At the r2SCAN level, CaIr5Si3 (space group Cmcm, No. 63) shows a density of 12.23 g cm⁻³, a decomposition energy (negative if stable) of 192 meV/atom, an E_coh of 6.38 eV atom⁻¹ and a density of states at the Fermi level of 0.49 per eV per atom.
At the r2SCAN level, ReN2 (rhenium dinitride) (space group P4/mbm, No. 127) shows a density of 14.17 g cm⁻³, a decomposition energy (negative if stable) of 616 meV/atom, an E_coh of 5.14 eV atom⁻¹ and a density of states at the Fermi level of 0.21 per eV per atom.